With HSE, we obtain for an O vacancy with added H near the interface of Hf0.5Zr0.5O2/SiO2 on Si(001) (0.1 Å into the amorphous Hf0.5Zr0.5O2 from interface 2, the first interface of SiO2 with Hf0.5Zr0.5O2) (remark: one site in one model; the passivant doesn't stay bonded at the defect; its depth differs with its charge; this method missed its lab check) an isotropic Zr-91 hyperfine coupling of the atom with the most spin (charge state 0) of 25.7 MHz.